Simulation summary

When ZrNH3F4 in P-1, no. 2 is calculated with r2SCAN+rVV10, the F_vib(50 K) is 151 meV per atom, the F_vib(100 K) is 150 meV per atom, the F_vib(200 K) is 142 meV per atom, the F_vib(298 K) is 129 meV per atom, the F_vib(600 K) is 57 meV per atom and the F_vib(1000 K) is -83 meV per atom.
When BiGaPt2Zr2 in I-42d, no. 122 is calculated with r2SCAN meta-GGA, the F_vib(50 K) is 26 meV per atom, the F_vib(100 K) is 22 meV per atom, the F_vib(200 K) is 0.0 meV per atom, the F_vib(298 K) is -33 meV per atom, the F_vib(600 K) is -177 meV per atom and the F_vib(1000 K) is -427 meV per atom.